Calculated properties

Q: What does r²SCAN+rVV10 give for HCHO adsorbed on Ru(0001), with a full layer of H in fcc hollows (coverage 0.99 per nm², intact) (remark: at best metastable, as a reacted form is lower in r2SCAN+rVV10)?
A: The shortest nonbonded distance from adsorbate O to surface Ru is 3.26 Å, the largest change in C-O bond length on adsorption is 0.003 Å and the largest change in C-H bond length on adsorption is -0.002 Å.